First-principles data

Calculations on HfCeO₄ (space group P4/mmm, No. 123) with MACE-MPA-0 (machine-learned potential) (remark: doubtful: the cell and its end members may not have kept one structure) yield an energy of mixing from CeO2 and HfO2 in the Fm-3m structure of 51.70 meV/atom.